Computed values

## V2Hf3N5 [R-3m, rhombohedral], [0001] axis strained uniaxially by +1%
DFT-PBE results
remark: doubtful
net spin moment: 0.13 μB/atom

## ordered VTa0.5Nb0.5O4 [C2/m, monoclinic], biaxially strained by -1.5% in the (100) plane
DFT (LDA) results
net spin moment: 0.28 μB/atom